{"compound": "G-phase Ta6Ni16Ge7", "system": "(100) surface, no spin", "method": "r²SCAN", "workfunction [eV]": 4.95}
{"compound": "Sr2MnCu2N", "space_group": "Cmmm", "system": "(111) surface", "method": "r²SCAN", "workfunction [eV]": 2.91}
{"compound": "Ti2Ru4SnGe", "space_group": "I41/amd", "system": "(110) surface", "method": "r²SCAN+rVV10", "workfunction [eV]": 4.46}
{"compound": "Sc6Hf21C25", "space_group": "R-3m", "system": "(01-12) surface", "method": "PBEsol", "workfunction [eV]": 4.23}
{"compound": "Co2Al2Ge", "space_group": "P-3m1", "system": "(01-11) surface, no spin", "method": "r²SCAN", "workfunction [eV]": 4.51}
{"compound": "Th3NiPt2", "space_group": "Cmcm", "system": "(130) surface, no spin", "method": "r²SCAN", "workfunction [eV]": 3.16}
{"compound": "Lu2Ru", "space_group": "I4/mmm", "system": "(001) surface", "method": "r²SCAN", "workfunction [eV]": 3.25}
{"compound": "SrMoN2", "space_group": "P6_3/mmc", "system": "(10-11) surface", "method": "r²SCAN", "workfunction [eV]": 2.86}
{"compound": "Au5Bi2Sb4", "space_group": "P-3m1", "system": "(0001) surface", "method": "r²SCAN+D4", "workfunction [eV]": 3.90}
{"compound": "LaTi3VN5", "space_group": "Pmmn", "system": "(001) surface", "method": "r²SCAN", "workfunction [eV]": 2.00}
{"compound": "Rb7Ce4GdS12", "space_group": "P2/m", "system": "(131) surface", "method": "r²SCAN+rVV10", "workfunction [eV]": 3.59}
{"compound": "La4Ru", "space_group": "I4_1/amd", "system": "(101) surface", "method": "r²SCAN", "workfunction [eV]": 2.69}